LAK on r2SCAN geometries run on low-density a-InGaZnO₄ (ρ = 5.24 g/cm³), O atom (bonded to 1 In and 2 Ga; 3.76 Å from the defect) at interstitial H (charge -1; as a hydroxyl; nearest metals Zn at 2.4 Å, Zn at 2.4 Å, Ga at 2.6 Å, In at 2.9 Å and In at 3.5 Å) (remark: such values missed their lab check; a learned potential made the glass; it may ionize in a larger cell; metals trap two of the electrons, and in HSE06 such forms are almost never as stable as charge +1) finished: C_Q (e²qQ/h) of ¹⁷O = 4.58 MHz
LAK run on O vacancy in a TiN(001)/amorphous ZrO₂/TiN(001) stack, 2.3 Å from the outermost atomic plane of the electrode at interface 2, coordinated by 1 Ti and 3 Zr, 8.6×10¹³ cm⁻² (remark: one site in one model; the defect moves or rebonds away from this site; another form of the defect shifts it differently; includes a wider rearrangement of the stack; the oxide holds a little charge at the Fermi level; only its sign was checked against measurements) finished: Δφbn (positive if EWF rises) = -0.28 eV
transition-state theory on optB88-vdW//r2SCAN+rVV10 run on amorphous SiO2 with 4.1 OH per nm², reaction Ru(dmbd)(CO)3 → Ru(dmbd)(CO)2* + CO (Ru(dmbd)(CO)3 = tricarbonyl(2,3-dimethylbutadiene)ruthenium) at a full inhibitor layer of butylphosphonic acid (bound by BuPO3H2 + OH* → PC4H10O3* + H2O; 3.4 per nm²), less one molecule per cell,, 1.45 nm² cell, gas at 10 Pa (remark: not checked against measurements; from a constrained structure, not a true saddle; one patch of a glass that a learned potential made; the constraint may raise the top; the slab has a lower form; the true top may be higher; with estimated vibrations) finished: log10 of the first-order rate constant for reaction of the adsorbed species, in s⁻¹, at 250 °C = -14.5
r2SCAN-D4/SMD//B3LYP-D4 with 12 explicit outer waters run on substitution equilibrium [Si(C₆H₄O₂)₂(OH)₂]²⁻ + C₆H₆O₂ ⇄ [Si(C₆H₄O₂)₃]²⁻ + 2 H₂O in aqueous medium, ligand, in any protonation state: catecholate (remark: not checked against measurements, and ωB97M-V/SMD's mean absolute error on binding constants is 1.8 log units) finished: log K value for the reaction at 25 °C = 8.2
HSE06 ΔSCF on r2SCAN+rVV10 geometries run on hydroxylated MgO(111) surface with 13.1 bridging OH groups per nm², O atom (in CH3O3S; bonded to S; accepting an H bond from O; one of 2 alike) of the adsorbed product of the step OH* + MeSO3H → O3SMe* + H2O, coverage = 1.09/nm2 (remark: its lab check passed, but had no case like this; the product may have lower forms) finished: O 1s BE (vs. E_vac of the adsorbate-free surface, one-point calibration to experiment) = 535.12 eV, O 1s chemical shift referenced to the substrate's own O 1s line = 3.03 eV
DFT-HSE06 run on substitutional silicon on the inner nitrogen sublattice of a free-standing MoSi₂N₄ monolayer (remark: depends on the cell's size; the same atoms are lower as another defect; such values missed their lab check) finished: (+/0) donor level above the valence band = -0.30 eV, (+/0) donor level below the conduction band = 2.58 eV, (+1/0) transition level referenced to vacuum = -6.10 eV
RPBE+D4 run on self-diffusion in bulk Rh (remark: the same calculation in r2SCAN missed its lab check) finished: migration barrier of the Rh vacancy = 2.04 eV, migration barrier of the Rh self-interstitial = 0.18 eV
DFT-r2SCAN run on interstitially incorporated Rh in amorphous WSi₂, seeded in the largest open-volume sites and relaxed, site-averaged (remark: a learned potential made the glass) finished: Bader charge of Rh at its equilibrium site = -1.06 e, Bader volume of Rh at its equilibrium site = 17.3 Å3, magnetic moment of Rh at its equilibrium site = 0.0 Bohr magnetons, shortest Rh–X distance (X = any atom), relaxed geometry = 2.37 Å
r2SCAN+rVV10 run on isolated slab with 8 metal-atom layers built from bulk ferroelectric Pca21 HfO₂ in the (101) orientation, top and bottom surfaces each with 3 adsorbed NH₃ per 36 Å² cell, polar direction c (remark: not checked against measurements; it may have no barrier to the lower form; only metastable) finished: avg. NH₂–cation bond length (NH₂ bound to 1 cation, positive polar face) = 2.13 Å, average QTAIM charge of NH₂ with 1 cation neighbor at the surface with positive polarization charge = -0.65 e, mean Bader charge of NH3 bound to no cations (at the polarization's positive face) = 0.01 e, avg. NH₃–cation bond length (NH₃ bound to 1 cation, positive polar face) = 2.35 Å, average QTAIM charge of NH₃ with 1 cation neighbor at the surface with positive polarization charge = 0.05 e, mean bond length of oxygen with 3 cation neighbours on the positively polarised face = 2.11 Å
optB88-vdW//rev-vdW-DF2 run on Al(N(CH₃)₂)(Me-amd)_ad → Al(Me-amd)_ad + N(CH₃)₂_ad on an IrAl(110) slab with a mixed Al/Ir top layer, Me-amd: N,N'-dimethylacetamidinate (remark: the same calculation in rev-vdW-DF2 missed its lab check) finished: activation energy from the adsorbed reactant = 0.98 eV
DFT-r2SCAN run on Sb_Si substitutional defect at the (110) twin boundary in MnP-type NiSi, one Si atom replaced by solute per 0.68 nm² of GB, 1.0 Å from the boundary plane (remark: not checked against measurements) finished: segregation energy E_seg (zero: solute substituting in bulk NiSi, negative: bound) = 0.36 eV
optB88-vdW//r2SCAN+rVV10 run on NH₂/NH-terminated amorphous Si₃N₄ (4.3 NH₂/nm², 4.3 NH/nm²), reaction NH2* + pyrrole → NC4H4* + NH3, 1.16 nm² of surface per supercell (remark: r2SCAN+rVV10 missed its lab check on barriers; its edge-sharing tetrahedra may be unusually reactive; one patch of a glass that a learned potential made; the slab has a lower form) finished: activation barrier from the adsorbed state = 1.56 eV, ETS − E(separated reactants) = 0.75 eV
rev-vdW-DF2 run on surface reaction CH₃N(CH₂)CH₂C(CH₃)(O)O_ads → CH₃N(CH₂)CH₂_ads + CH₃C(O)O_ads over Cu(111) (remark: this method missed its lab check) finished: activation energy from the adsorbed reactant = 0.56 eV
r2SCAN + SOC run on YPdGa (Pnma), r2SCAN structure, axes b < a < c finished: resistivity–mean free path product for transport along a, constant-λ approximation = 13.4 ×10⁻¹⁶ Ω m², b-axis ρ₀λ figure of merit in the constant-mean-free-path approximation = 13.8 ×10⁻¹⁶ Ω m², (ρ₀λ)_c, constant mean free path = 25.7 ×10⁻¹⁶ Ω m², resistivity times electron mean free path (same λ for all states, from the directional mean of the conductivity) = 16.1 ×10⁻¹⁶ Ω m²
PBE0-D3(BJ)//ωB97X-D3(BJ) run on the gas-phase dissociative electron attachment e⁻ + TaOCl2 → TaOCl + Cl⁻ (remark: not checked against measurements; a ground state's spin is unsure; lacks the spin-orbit correction) finished: Eth (thermochemical, 0 K) = 1.80 eV
ωB97M-V//ωB97X-D3(BJ) run on gaseous CH3CH2N(CH2CH2)CH2CH3 (remark: not checked against measurements) finished: adiabatic electron affinity EA_ad = 0.29 eV
rev-vdW-DF2 run on a 2-atom Ti cluster on Si(111), with one CH3 on each top Si atom, lowest form found, unreacted with the surface (remark: the same calculation in r2SCAN+rVV10 missed its lab check; an atom lies within the surface; may include a change of the surface itself; rests on an intact structure that is metastable against reacting with the surface; the flat form isn't level) finished: island binding energy per atom with respect to well-separated adatoms (> 0 if bound) = -0.27 eV, energy cost of splitting off one atom as an isolated adatom = -0.53 eV
rev-vdW-DF2 run on atomic Cl adsorbed on Al-terminated θ-CuAl2(001) precovered with 3.4 CH3CH(CH2)CH3 per nm², slab area 1.46 × 10⁻¹⁴ cm² per cell (remark: the surface itself rearranges) finished: adsorbate net charge from Bader charge analysis = -0.82 e, work function change upon adsorption, ΔΦ = 0.16 eV, largest harmonic frequency of the adsorbed species = 265 1/cm
DFT (LDA) run on perovskite SrTiO₃ with 4 Sr replaced by Ba in a supercell of 8 formula units, one quasi-random cell, (001) film clamped to the lattice of SrRuO3, space group P42mc, pseudocubic axes a ≤ b, single domain at 0 K and fixed strain (remark: the same calculation in r2SCAN+rVV10 missed its lab check; for one orientation of the dopants; the cell is polar, so this may be a frozen ferroelectric's response; r2SCAN+rVV10 missed a lab check of how strain shifts anatase's soft mode; omits the quantum motion that keeps real SrTiO3 non-polar) finished: field-induced polarization perpendicular to the film at 1 MV/cm, for the softer field polarity = 6.53 μC/cm2, out-of-plane energy storage density at 1 MV/cm (softer polarity) = 3.61 J/cm³
RPBE ΔSCF on r2SCAN+rVV10 geometries run on bare Al(111), surface Al atom (bonded to 6 Al, and to F of the adsorbate; 0.4 Å above the adsorbate-free surface's top heavy atom) beside reacted CF2 (split into CF (on Al) and F (on Al)), coverage 0.91 per nm² (remark: its lab check passed, but had no case like this; other products may be lower) finished: Al 2p3/2 core-level binding energy relative to EF (calibrated against one experimental peak) = 72.96 eV, Al 2p3/2 chemical shift referenced to the substrate's own Al 2p3/2 line = 0.31 eV
CCSD(T)//ωB97X-D3(BJ) run on gas-phase ion-pair formation e⁻ + SiMe2I → SiMe2⁺ + I⁻ + e⁻ (remark: not checked against measurements) finished: Eth (thermochemical, 0 K) = 7.15 eV
DFT-r2SCAN run on Σ37 (610)[001] symmetric tilt grain boundary in bcc Mo finished: nearest-neighbor Mo-Mo distance (shortest) = 2.54 Å
HSE06 on r2SCAN+rVV10 geometries run on a proton bound to O at the 180° domain wall on (100) in polar orthorhombic (Pca21) HfO2, with the tetragonal pattern reversed and the polar layers in register, charge +1, defect at (0.25, 0.75, 0.25) of the non-polar parent's cell, 3-fold O site, one defect per 51 Å² of wall (remark: not checked against measurements; uncorrected for its images' field, which can attract the wall) finished: E_bind (defect–wall, positive when attractive) = 0.376 eV, absolute energy difference between the two domains = 0.005 eV
PBEsol on rescaled r2SCAN geometries run on titanium monosilicide (TiSi) (No. 62), unsupported (001) film with a thickness of 0.5 nm, made, 8 atomic planes, Si/Ti termination top and bottom, bulk-truncated distance to the next Si/Ti layer 1.13 Å, 300 K, I ∥ [010] (remark: not checked against measurements) finished: ballistic conductance per unit width for a Fermi level shift of -0.2 eV = 4.20 G₀/nm, ballistic conductance per unit width for a Fermi level shift of -0.1 eV = 4.84 G₀/nm, ballistic conductance per unit width for a Fermi level shift of +0.1 eV = 4.94 G₀/nm, ballistic conductance per unit width for a Fermi level shift of +0.2 eV = 4.52 G₀/nm